crystal; symmetry; theory; remark; excess enthalpy over a mechanical mixture of C2/m Pb3Te2Br2 and C2/m Pb3Se2Br2 [meV per atom]
Pb6Te3SeBr4; P1; DFT-PBEsol; -; 3.377
Pb3TeSeBr2; P-1; DFT (LDA); doubtful: it includes the strain energy of another functional's geometry; 8.117